Calculated properties

We ran PBEsol on Sc₄ZrN₅ (space group I4/mmm, No. 139) and found that its atomic volume is 11.3 A^3/atom.

When Hf₂Zr₂Si₇P (space group P1̄, No. 2) is calculated with r2SCAN, the atomic volume is 16.7 A^3/atom.

When Sr₃ZnGaAsO₄ (space group P4/nmm, No. 129) is calculated with r2SCAN, the atomic volume is 16.2 A^3/atom.

When Zr₁₀N₁₂Te₃ (space group P3̄m1, No. 164) is calculated with r2SCAN, the atomic volume is 15.3 A^3/atom.